First-principles data

When monoclinic BaPdAl2O5 (C2) is calculated with DFT-r2SCAN, the D_calc is 4.78 g cm⁻³, the formation energy with respect to competing phases is 86 meV/atom and the atomisation energy per atom is 5.69 eV atom⁻¹. When ilmenite-type NiMnO3 (R-3) is calculated with DFT-r2SCAN, the formation energy from the elements is -1.7 eV atom⁻¹.